DFT results

1. ZrMn2O6 (space group P-31m, trigonal), under 2.5 GPa pressure: MACE-MPA-0 (machine-learned potential) (remark: not the ground state) softest optical mode frequency at q = 0 (negative if unstable) 152.0 1/cm
2. La2CuBiS5 (space group Ima2, orthorhombic): HSE06 softest optical mode frequency at q = 0 (negative if unstable) -51.74 1/cm
3. orthorhombic LaLuO3, under uniaxial strain of +2% in the [100] direction: r2SCAN softest optical mode frequency at q = 0 (negative if unstable) 75.47 1/cm, average high-frequency dielectric constant 4.356, directionally averaged long-wavelength refractive index 2.087
4. Pb4SnS4Se (space group R-3m, rhombohedral): rev-vdW-DF2 softest optical mode frequency at q = 0 (negative if unstable) 20.96 1/cm
5. In2Ga3P4Sb (space group R3m), +1.6% biaxial strain in the (0001) plane: PBEsol softest optical mode frequency at q = 0 (negative if unstable) 37.56 1/cm
6. beta-Cu2HgI4 (space group I-42m, tetragonal), under uniaxial strain of +3% in the [001] direction, other dimensions fixed: MACE-MPA-0+D3(BJ) (machine-learned potential) softest optical mode frequency at q = 0 (negative if unstable) 32.44 1/cm
7. LiSr2AgO4 (space group P4/mmm, tetragonal), under uniaxial strain of -1.5% in the [001] direction: AM05 softest optical mode frequency at q = 0 (negative if unstable) 110.4 1/cm
8. Mg3BeTe4 (space group P-43m): PBEsol softest optical mode frequency at q = 0 (negative if unstable) 52.12 1/cm
9. Mg2ScIn (space group P4/mmm, tetragonal): PET-OMAD-S (machine-learned potential) softest optical mode frequency at q = 0 (negative if unstable) 134.5 1/cm
10. InGaV2O8 (space group C2/m, monoclinic): PBEsol softest optical mode frequency at q = 0 (negative if unstable) 121.7 1/cm
11. LaNbAl4 (space group F-43m, cubic): PBEsol softest optical mode frequency at q = 0 (negative if unstable) 86.75 1/cm
12. CdTiSeO6 (space group P312, trigonal), constrained to the CdTiTeO6 lattice: r2SCAN softest optical mode frequency at q = 0 (negative if unstable) 79.26 1/cm